Simulation summary

At the hybrid DFT (HSE06) level, BaAg2SiSe2S2 (Fmm2) shows an average nearest-neighbor distance for sulfur atoms of 2.121 angstrom.
At the r2SCAN+D3(BJ) level, In2Ga2Te5S (Cm) shows an average nearest-neighbor distance for sulfur atoms of 2.428 angstrom and an average nearest-neighbor distance for tellurium atoms of 2.618 angstrom.
At the DFT (r2SCAN) level, Sr2Se5S (P1) shows an average nearest-neighbor distance for sulfur atoms of 2.238 angstrom.
At the rVV10 level, LiSe5S3 (P1) shows an average nearest-neighbor distance for sulfur atoms of 2.085 angstrom.
According to r2SCAN+D3(BJ), Cd2N2Se3S3 (P1) has an average nearest-neighbor distance for sulfur atoms of 1.685 angstrom.
According to hybrid DFT (HSE06), CsAlC2S2O4 (P-1) has an average nearest-neighbor distance for sulfur atoms of 1.758 angstrom.
At the DFT (r2SCAN) level, InGaS2 (P21/m) shows an average nearest-neighbor distance for sulfur atoms of 2.262 angstrom.